DFT results

At the r2SCAN+rVV10 level, the band of the symmetric Si-C stretch of CH3 bonded to Si (mixed with the rock of CH3 bonded to Si; motion of the slab's own bonds; one mode per cell) on amorphous SiO2 with 4.1 Si-CH3 per nm² (1.5 nm² cell) (remark: one small patch, and a learned potential made the glass; less sure, as it couples to atoms that were held) shows a participation of the named motion in the band of 56 %.

At the ωB97M-V//ωB97X-D3(BJ) level, the gas-phase dissociative ionization e⁻ + Ge(OH)(dmap) → Ge(dmap) + OH⁺ + 2 e⁻ (dmap: 1-dimethylamino-2-propoxo) (remark: not checked against measurements) shows a thermochemical threshold Eth(0 K) of 17.40 eV.

According to RPBE + transition-state theory with r2SCAN vibrations, an Al adatom on the (110) surface of fcc Al (ideal cut) (remark: the same calculation in r2SCAN missed its lab check; this ideal face wouldn't be stable in equilibrium) has a log10 D of the defect itself, not weighted by its concentration, in cm²/s at 300 °C along [-110] of -5.6.

According to r2SCAN ΔSCF on r2SCAN+rVV10 geometries, a surface Al atom (bonded to 6 Ni and 2 Al, and to Cl of the adsorbate; 0.2 Å above the adsorbate-free surface's top heavy atom; one of 2 alike) beside intact adsorbed AlCl3 on bare NiAl(110) (coverage 1.08 per nm²) (remark: its lab check passed, but had no case like this) has an Al 2p3/2 binding energy shift relative to the substrate peak of 0.46 eV, an initial-state part of BE(Al 2p3/2) − BE(substrate Al 2p3/2) of 0.60 eV and an Al 2p3/2 core-level shift from the substrate line (final-state part only) of -0.14 eV.

At the transition-state theory on ωB97M-V//r2SCAN+rVV10 level, the reaction O-H* + HfCp2Cl2 → O-Hf(C5H5)2Cl* + HCl (HfCp2Cl2 = dichlorobis(cyclopentadienyl)hafnium) on W native oxide, modeled as a-WO3 with 4.1 OH/nm² (1.46 nm² cell, gas at 10 Pa) (remark: r2SCAN+rVV10 missed its lab check on sticking probabilities; a lower path may exist; a structure isn't fully relaxed; one patch of a glass that a learned potential made) shows a log10 of the net rate per site in s⁻¹ at 150 °C, ignoring competing reactions of 1.5, a log10 of the net rate per site in s⁻¹ at 250 °C, ignoring competing reactions of 0.7, a log10 of the net rate per site in s⁻¹ at 350 °C, ignoring competing reactions of 0.3 and a log10 of the net rate per site in s⁻¹ at 450 °C, ignoring competing reactions of 0.0.

At the rev-vdW-DF2 on r2SCAN+rVV10 geometries level, one H2 molecule in a-SiOCN (11 at.% H, Si40O40N18C10H14 supercell) (at one cell's lowest site, centred 2.55 Å from the nearest atom of the undisturbed glass, closest contact H to H 2.40 Å) (remark: not checked against measurements; the glass is a bond-switching model) shows a solution energy (relative to the free gas, negative if bound) of -0.16 eV.

According to transition-state theory on r2SCAN+rVV10, the reaction Ru(dmbd)(CO)3 → Ru(dmbd)(CO)2* + CO (Ru(dmbd)(CO)3 = tricarbonyl(2,3-dimethylbutadiene)ruthenium) on amorphous TiO2 surface bearing 4.1 OH groups per nm² (1.46 nm² cell, gas at 10 Pa) (remark: this method missed its lab check on sticking probabilities; one patch of a glass that a learned potential made; with estimated vibrations) has an Arrhenius activation energy of the reaction from the adsorbed state at 250 °C of 1.76 eV, a log10(ν / s⁻¹) of the reaction out of the adsorbed state at 250 °C of 13.2, a lg(k/s⁻¹) for the reaction starting from the adsorbed state, 250 °C of -3.7, a common logarithm of the rate coefficient for the reverse process (per second) at 250 °C of 8.5 and a log10 of the reaction probability per surface collision at 250 °C of -13.3.

According to r2SCAN+rVV10, PCl3/Si(100)-(2×1)-Cl (one Cl bonded to each dimer atom) (coverage 0.85 per nm², intact) (remark: not checked against measurements) has an adsorption energy E_ads (negative = exothermic) of -0.30 eV.

At the r²SCAN level, a Zn atom (bonded to 5 O at 1.93 to 2.28 Å) in amorphous phase of In-Ga-Zn-O with 2:1:1 cation stoichiometry (defect-free, quenched sample 3) (remark: such values missed their lab check; a learned potential made the glass) shows a ⁶⁷Zn C_Q of -19.9 MHz and a quadrupole asymmetry parameter η of 0.64.

At the optB88-vdW//rev-vdW-DF2 level, the reaction CH3CH(CH3)OH* → CH3CH(CH2)OH* + H* on Rh(111) (remark: not checked against measurements) shows a ΔE_rxn (species adsorbed separately) of 0.08 eV.

According to transition-state theory on r2SCAN+rVV10, the reaction HfI4 → HfI3* + I* at a full inhibitor layer of trimethoxy(propyl)silane (bound by Si(nPr)(OMe)3 → SiC6H15O3* + ½ H2; 1.9 per nm²) on pristine Ru(0001) (1.57 nm² cell, gas at 10 Pa) (remark: not checked against measurements; from a constrained structure, not a true saddle; the inhibitors move aside, over an unknown barrier; the top may be a constrained point on the way into the layer; with estimated vibrations) has a log10 of the reaction probability per surface collision at 250 °C of 0.0.

According to r2SCAN-D4/SMD//B3LYP-D4 with no outer waters, the aqueous conversion of [Ru(C2H5O7P2)(OH)(H2O)3]⁻ (octahedral, doublet, ligand bound by 2 phosphoryl O, protonated at alcohol O and phosphoryl O) to [Ru(C2H6O7P2)(OH)2(H2O)2]⁻ (octahedral, doublet, ligand bound by 2 phosphoryl O, protonated at alcohol O and phosphoryl O ×2) (balanced by liquid water; ligand, in any protonation state: 1-hydroxyethane-1,1-diphosphonate) (remark: not checked against measurements) has a standard Gibbs free energy change at 25 °C of -2.6 kJ mol⁻¹.